Calculated properties

According to PBEsol, Cu2Sb-type MnAlGe (space group P4/nmm) (+1% uniaxial strain along [001]) (remark: without LO-TO splitting) has a top optical phonon of 328 cm⁻¹.

At the BLYP level, Zr2N (space group R-3m) shows an energy of formation of -1.29 eV per atom.

According to MACE-MPA-0 (machine-learned potential), monoclinic SrH₂GeO₂BrCl (space group Cm, No. 8) has an energy of formation of -1.65 eV per atom.

At the PBEsol level, rhombohedral ordered ScGe₀.₅Sn₀.₅O₃ (space group R3, No. 146) shows an elastic constant C13 of 111.9 GPa, an elastic constant C33 of 174.8 GPa, an elastic constant C44 of 62.39 GPa, a Poisson's ratio (Hill average) of 0.352, a longitudinal speed of sound in a polycrystal of 6.624 km/s and a transverse speed of sound in a polycrystal of 3.169 km/s.